Within r2SCAN+rVV10, the band of the Si-O stretch of OH bonded to Si (one mode per cell) at the reacting site after the step Hf-O-H* + Hf(NMe2)4 → Hf-O-Hf(NMe2)3* + HNMe2 (earlier: HfCl4 binds at O-H and loses Cl as HCl, then H2O replaces the grafted group's Cl with OH, releasing HCl (three times)) on α-cristobalite SiO2(101) with 4.9 single silanols per nm² (1.6 nm² cell) (remark: not checked against measurements; the product may have lower forms) is found to have an infrared intensity I⊥ (per cell, field perpendicular to the surface plane) of 32 km/mol.
A surface Hf atom (bonded to 6 O, and to N of the adsorbate; 1.0 Å below the adsorbate-free surface's top heavy atom) beside reacted ZrCp(NMe2)3 (turned into C11H24N3Zr (with H from the slab, on Hf and O)) on hydroxylated (001) surface of monoclinic HfO2 with 7.6 bridging OH groups per nm² (surface concentration Γ = 0.95 nm⁻²) was studied in HSE06 ΔSCF on r2SCAN+rVV10 geometries (remark: its lab check passed, but had no case like this; other products may be lower; less sure for a transition metal in a compound), where its ΔBE(Hf 4f7/2) vs. the substrate peak equals 0.17 eV.